Within PBEsol + non-self-consistent spin-orbit coupling on rescaled r2SCAN geometries, a free-standing 0.47 nm diameter [100] nanowire of OsSi (Pm-3m) (4 atoms per repeat, as Os2Si2) (remark: run without spin, though it may be magnetic) is found to have a density of states at the Fermi level of 0.888 states/(eV atom).